First-principles data

Compound; Space group; Method; Result
GaAlBi; P21/m; r2SCAN; "unscreened plasma energy of free electrons 6.94 eV; least unscreened plasma energy over polarisations 5.52 eV; lowest plasmon 14.25 eV; plasmonic quality −ε1/ε2 at 633 nm 0.87; sunlight absorbed by an opaque piece 23 %; daylight through a 10 nm film 16 %"
Rb₆Sn₅I₆F₁₀; C2/m; r²SCAN+rVV10; bulk modulus 19 GPa